Simulation summary

The reaction O-H* + InCp → O-In* + CpH (InCp = (cyclopentadienyl)indium) on amorphous Al2O3 film surface with an areal OH density of 7.2/nm² (1.11 nm² cell, gas at 10 Pa) was studied in transition-state theory on r2SCAN+rVV10 (remark: this method missed its lab check on sticking probabilities; one patch of a glass that a learned potential made; the slab has a lower form), where its log10 of the backward rate constant (s⁻¹) at 250 °C equals 6.4 and its base-10 logarithm of the reactive sticking coefficient, 250 °C equals -2.0.
interstitial C near the interface of SiO2 on the polar faces of 4H-SiC (4.2 Å into the 4H-SiC from interface 1, the Si face, (0001), of 4H-SiC against SiO2, bonded to 1 C + 2 Si at charge +2, bonded to 1 C + 3 Si at charge -2) was studied in HISS (remark: one site in one model; one charge is only metastable; its depth differs with its charge; the same calculation in HSE06 missed its lab check), where its thermodynamic charge-state transition energy (-1/-2) measured from the valence band top of 4H-SiC equals 3.73 eV.
the gas-phase ion-pair formation e⁻ + ZnMe(SiMe3) → Zn(SiMe3)⁺ + CH3⁻ + e⁻ was studied in B2GP-PLYP-D3(BJ)//ωB97X-D3(BJ) (remark: not checked against measurements), where its 0 K thermochemical threshold energy equals 8.80 eV.
the gas-phase dissociative ionization e⁻ + MoMe(CO)3 → MoMe(CO)2 + CO⁺ + 2 e⁻ was studied in PBE0-D3(BJ)//ωB97X-D3(BJ) (remark: not checked against measurements), where its 0 K thermochemical threshold energy equals 15.81 eV.
the gas-phase dissociative ionization e⁻ + Mo(CO)5(CNMe) → Mo(CO)4(CNMe) + CO⁺ + 2 e⁻ (CNMe: methyl isocyanide) was studied in B2GP-PLYP-D3(BJ)//ωB97X-D3(BJ) (remark: not checked against measurements), where its 0 K thermochemical threshold energy equals 15.77 eV.
Within rev-vdW-DF2//r2SCAN+rVV10, the reaction [C4H9S]* + AlEt3 → Et* + [C4H9S]AlEt2 (AlEt3 = triethylaluminium) at a full inhibitor layer of butanethiol (bound by BuSH → C4H9S* + ½ H2; 5.9 per nm²), less one molecule per cell, on bare Mo(110) (1.54 nm² cell) (remark: not checked against measurements; the separated products may be too high) is found to have a reaction energy between isolated reactants and isolated products of 1.15 eV.
Within ωB97M-V//ωB97X-D3(BJ), the gas-phase DEA reaction BiCl2 + e⁻ → BiCl + Cl⁻ (remark: not checked against measurements) is found to have a 0 K thermochemical threshold energy of -0.83 eV.
Within LAK, hexagonal InAuY (P-62m, No. 189) (r2SCAN structure) is found to have a specific Sharvin conductance, (0001) plane of 0.503 ×10¹⁵ S/m², a specific Sharvin conductance, (10-10) plane of 0.145 ×10¹⁵ S/m², a specific Sharvin conductance, (11-20) plane of 0.141 ×10¹⁵ S/m² and a specific Sharvin conductance, (10-11) plane of 0.454 ×10¹⁵ S/m².
A Cu-on-Ta substitution in hexagonal tantalum disilicide (TaSi2) (P6_222, No. 180) (rich limits set by the pure elements or spontaneous vacancies, ignoring other compounds) was studied in RPBE on r2SCAN geometries (remark: not checked against measurements), where its solution energy of Cu under Ta-rich conditions, relative to bulk Cu equals 2.99 eV and its solution energy of Cu under Si-rich conditions, relative to bulk Cu equals 1.66 eV.
The recoil ejection of SiCl from the surface of Si(111), with one Cl on each top Si atom (kick along the outward normal to the group SiCl as a whole, which has 3 Si-Si bonds to the surface and whose Si lies 2.06 Å below the highest atom, 1.15 nm² cell at 0 K, one trajectory after a recoil of 8.435 eV) was studied in r2SCAN molecular dynamics, where its vertical displacement of SiCl at 140.08 fs equals 3.52 angstrom.
an associated pair of Mg-on-Al and Hf-on-Al defects in wurtzite AlN, located at the 180° domain wall with wall plane (21-30) (an IDB* with a kink every 2½ cells, whose step moves those kinks, charge 0, defect at (0.333, 0.667, 0) and (-0.333, 0.333, -0.5) of the non-polar parent's cell, one defect per 82 Å² of wall) was studied in r2SCAN on r2SCAN+rVV10 geometries (remark: not checked against measurements), where its trapping energy of the defect at the domain wall, positive if attractive equals 0.039 eV and its magnitude of ΔE between the domains on either side of the wall equals 0.077 eV.
Within DFT-r2SCAN, cubic boron monoarsenide (BAs) (F-43m, No. 216) (in tension along [110], other stresses relaxed) is found to have a transverse strain perpendicular to the loading direction and to [001] at 30% tensile strain of -0.2 %.
Within r2SCAN ΔSCF, an In atom (neighbours O at 2.06, 2.11, 2.12 and 2.24 Å; H at 1.81 Å; nearest metal Ga at 3.04 Å; 1.81 Å from the defect) at an O vacancy holding two H (charge +2; as one H on metal and a hydroxyl; the missing O was bonded to 3 In; nearest metals In at 1.9 Å, In at 2.1 Å, In at 2.3 Å, In at 3.1 Å and Ga at 3.3 Å) in amorphous In-Ga-Zn-O (In:Ga:Zn = 2:1:1) (remark: not checked against measurements; a learned potential made the glass; without the cell's charged background, about 0.2 eV higher per unit of positive charge) is found to have a core-electron binding energy shift ΔCEBE of In 3d from the In mean in the defect-free film of 0.33 eV.
Within transition-state theory on PBE0-D3(BJ), the gas-phase reaction SiHMe(OEt)2 → SiH2Me(OEt) + MeCHO (remark: not checked against measurements) is found to have a log10 k_uni (s⁻¹) in the high-pressure limit at 200 °C of -16.7, a log10 k_uni (s⁻¹) in the high-pressure limit at 300 °C of -11.5 and a log10 k_uni (s⁻¹) in the high-pressure limit at 400 °C of -7.8.
Within r2SCAN+rVV10, Hf0.5Zr0.5O2 (polar orthorhombic Pca2₁) doped with Sr on 9.38% of the cation sublattice and charge-balanced by vacancies on 4.69% of O sites (stress-free, one quasi-random Zr15Hf14Sr3O61 cell) is found to have a mass density ρ of 7.674 g cm⁻³ and an effective infrared-active mode frequency of 283 cm-1.
The reaction NH2(surface) + 1/2 Cl2(g) → Cl(surface) + 1/2 N2(g) + H2(g) on NH2/NH3-terminated AlN(0001) (3:1, one ligand on every top Al) after NH2-to-Cl exchange at 6.0 sites/nm² (1.00 nm² cell) was studied in rev-vdW-DF2//r2SCAN+rVV10 (remark: not checked against measurements; a rebuilt layer, which a real surface needn't reach; the polar slab has an unscreened field), where its average reaction energy from zero to this coverage equals -0.86 eV.
Within scalar-relativistic LDA, the calcium–mercury neutral-atom pair in isolation (lowest electronic state found, spin-unrestricted) (remark: unlike r2SCAN's) is found to have a 2M_S at R = 2.2 Å of 0.00 and a 2M_S at R = 2.4 Å of 0.00.
the aqueous cleavage of the Si-O bond of Si(OSiH3)(OH)2-OSiH3 (a cluster model of SiO2) by NH3 (3 further explicit waters, etchant at 1 mol/L, associative path) was studied in ωB97M-V/C-PCM//B3LYP-D4 (remark: this method missed its lab check), where its ΔG of the reactant complex vs. separated reactants (25 °C) equals 21.4 kJ/mol, its ΔG_TS1 relative to the sum of the isolated reactants (Si–N bond making, T = 25 °C) equals 56.6 kJ/mol, its Gibbs free energy of the first intermediate (adduct) relative to the separated reactants at 25 °C equals 46.7 kJ/mol, its ΔG‡(TS2) with respect to the separated reactants for Si–O bond formation at 25 °C equals 86.0 kJ/mol, its G_rel of intermediate 2 (adduct, 25 °C, reference: reactants at infinite separation) equals 84.2 kJ/mol and its Gibbs free energy of TS3 (3 H transfers) relative to the separated reactants at 25 °C equals 130.6 kJ/mol.
the reaction Si2Cl6* → 2 SiCl3* on Ni-terminated δ-Ni2Si(100) (axes b < a < c) was studied in harmonic transition-state theory on optB88-vdW//rev-vdW-DF2 (remark: the same calculation in rev-vdW-DF2 missed its lab check on barriers; only an estimate, as no saddle converged), where its lg(k_fwd/s⁻¹) at 200 °C equals 9.1, its lg(k_fwd/s⁻¹) at 300 °C equals 9.8, its lg(k_fwd/s⁻¹) at 400 °C equals 10.2, its log10(k_rev/s⁻¹) at 300 °C, per site at unit coverages equals -7.7 and its log₁₀ of the surface reaction probability per collision from the gas phase at 300 °C equals 0.0.
the copper–bromine neutral-atom pair in isolation (lowest electronic state found, head-on collision, by centre-of-mass energy) was studied in scalar-relativistic ωB97M-V (remark: not checked against measurements), where its apsis of the collision at 1000 eV equals 0.581 angstrom and its apsis of the collision at 3000 eV equals 0.4042 angstrom.
The etch step (*N)2SiF2 + CH2F2(g) → (*N)SiF3 + *N(CH2F) (CH2F2 breaking the Si-N back bond; once the site has reacted with 1 HF; the site also has a dative bond to *NH2) on β-Si3N4(0001) with 6.0 NH2 and 6.0 NH per nm² (1.50 nm² cell) was studied in transition-state theory on rev-vdW-DF2//r2SCAN+rVV10 (remark: r2SCAN+rVV10 missed its lab check on barriers), where its log10 of the gas-surface reaction rate per open site in s⁻¹ at 1 Torr and 25 °C, gas phase as the initial state equals -39.0, its log10 of the gas-surface reaction rate per open site in s⁻¹ at 1 Torr and 250 °C, gas phase as the initial state equals -21.9, its log10 of the gas-surface reaction rate per open site in s⁻¹ at 1 Torr and 600 °C, gas phase as the initial state equals -12.6, its log10 of the rate constant (s⁻¹) from the adsorbed state at 25 °C equals -33.6, its log10 of the rate constant (s⁻¹) from the adsorbed state at 250 °C equals -14.5 and its log10 of the rate constant (s⁻¹) from the adsorbed state at 600 °C equals -4.3.
the gas-phase dissociation SnH3(NMe2)⁺ → SnH2(NMe2)⁺ + H was studied in ωB97M-V//ωB97X-D3(BJ) (remark: not checked against measurements), where its reaction energy for dissociation at 0 K equals 2.19 eV.
(010) face of MnP-type PtSi with an isolated C adatom in each surface cell (134 Å² surface cell) was studied in DFT-r2SCAN, where its d_Pt-C (mean, added atom–substrate bonds) equals 2.31 angstrom and its d_Si-C (mean, added atom–substrate bonds) equals 1.82 angstrom.
Within r2SCAN-D4//ωB97X-D3(BJ), the gas-phase protolysis MoO2Cl2 + CH3CH(CH3)OH → MoO2(CH3CH(CH3)O)Cl + HCl (remark: the same calculation in ωB97M-V missed its lab check on transition metals' reaction enthalpies) is found to have a reaction enthalpy ΔH_r (298 K) of -6.2 kJ/mol.
monoclinic (P21/c) ZrO2 with Y on 6.25% of the cation sites and Nb on 6.25% of the cation sites (clamped to the polar phase's (001) plane at -2% biaxial strain, in its own lowest orientation, one quasi-random Zr28Y2Nb2O64 cell) was studied in r2SCAN+rVV10, where its mass density ρ equals 5.996 g cm⁻³ and its effective infrared-active mode frequency equals 361 cm-1.
Vacancy-mediated Na diffusion in cubic nickel monoaluminide (NiAl) (Pm-3m, No. 221) (on Ni's site, paired with a vacancy of Ni) was studied in optB86b-vdW on r2SCAN geometries (remark: not checked against measurements; an upper bound; activation energies built on it missed their lab check), where its 3D migration barrier equals 2.56 eV and its highest transition-state energy among the impurity hops, referenced to the ground-state impurity–vacancy complex equals 1.14 eV.
Within LAK on r2SCAN geometries, a Zn atom (neighbours O at 1.99, 2.01 and 2.01 Å; nearest metal Zn at 2.65 Å; 1.86 Å from the defect) with the most spin in its sphere at an O vacancy (charge +1; the missing O was bonded to 1 Ga and 3 Zn; nearest metals Zn at 1.8 Å, Zn at 1.9 Å, Zn at 2.6 Å, Ga at 3.0 Å and In at 3.4 Å) in InGaZnO4 with an amorphous structure (remark: not checked against measurements; a learned potential made the glass; the isotropic part lacks core polarization; this form is never the stable one in HSE06) is found to have an isotropic part of the ⁶⁷Zn hyperfine interaction of 373 MHz, a ⁶⁷Zn hyperfine principal value (smallest in magnitude) of 362 MHz, an intermediate-magnitude principal value of the ⁶⁷Zn hyperfine tensor of 363 MHz and a ⁶⁷Zn hyperfine coupling A_zz (largest-magnitude principal value) of 394 MHz.
SiClF3(ads) → SiClF2(ads) + F(ads) on Si-terminated IrSi(011) (axes b < a < c) was studied in optB88-vdW//rev-vdW-DF2 (remark: not checked against measurements), where its ΔE of reaction with adsorbates at infinite separation equals -1.32 eV.
the decomposition of adsorbed Mo(OH)N to adsorbed MoN and OH over the Mo/N-terminated (001) surface of β-Mo2N was studied in rev-vdW-DF2, where its Mo-O bond length in the transition state (breaking bond) equals 2.87 angstrom, its ν_imag of the transition state (magnitude, slab frozen) equals 188 cm-1, its transition-state net Bader charge of the adsorbate equals -1.01 e and its ZPE difference between transition state and initial state equals -0.01 eV.
One Ne atom in hydrogenated amorphous SiCN with 21 atomic percent hydrogen (simulated as Si46N32C26H28) (at one cell's bottleneck, in a ring of 11 Si, 5 C and 6 N atoms, centred 1.83 Å from the nearest atom of the undisturbed glass, closest contact Ne to H 1.97 Å) was studied in r2SCAN+rVV10 (remark: the glass is a bond-switching model), where its hop distance over the barrier equals 5.0 angstrom, its maximum host-atom displacement between the endpoints of the migration step equals 0.1 angstrom, its migration energy E_m for that individual jump from its shallower side, computed with coarser settings equals 0.33 eV and its single-jump E_a from the more stable side (coarser settings) equals 0.34 eV.
the reaction AlH(CH3)2(g) + SiH2Cl2(g) → Al(SiHCl2)(CH3)2(g) + H2(g) was studied in transition-state theory with Eckart tunneling on PBE0-D3(BJ)//ωB97X-D3(BJ) (remark: not checked against measurements), where its log₁₀ of the second-order rate constant (cm³ molecule⁻¹ s⁻¹) in the infinite-pressure limit at 100 °C equals -25.0, its log₁₀ of the second-order rate constant (cm³ molecule⁻¹ s⁻¹) in the infinite-pressure limit at 200 °C equals -22.9, its log₁₀ of the second-order rate constant (cm³ molecule⁻¹ s⁻¹) in the infinite-pressure limit at 300 °C equals -21.4 and its log₁₀ of the second-order rate constant (cm³ molecule⁻¹ s⁻¹) in the infinite-pressure limit at 400 °C equals -20.4.
Within harmonic transition-state theory on optB88-vdW//rev-vdW-DF2, the reaction Al(CH3CH(CH3)O)I2* → Al(CH3CH(CH3)O)I* + I* on Al-terminated γ-TiAl(110) (remark: the same calculation in rev-vdW-DF2 missed its lab check on barriers) is found to have a lg(k_fwd/s⁻¹) at 200 °C of 11.5, a lg(k_fwd/s⁻¹) at 300 °C of 11.6, a lg(k_fwd/s⁻¹) at 400 °C of 11.8, a log10(k_rev/s⁻¹) at 300 °C, per site at unit coverages of 12.8 and a log₁₀ of the surface reaction probability per collision from the gas phase at 300 °C of 0.0.